Computed values

- C₂₀H₁₈I₂N₂O₆Pd in P-1, no. 2: r2SCAN+rVV10 nearest-neighbour bond length d(Pd–I) 2.62 Å
- Sr₃Pa₂ZrN₆ in C2/m, no. 12: r2SCAN nearest-neighbour bond length d(Zr–N) 2.34 Å, nearest-neighbour bond length d(Pa–N) 2.35 Å, nearest-neighbour bond length d(Sr–N) 2.69 Å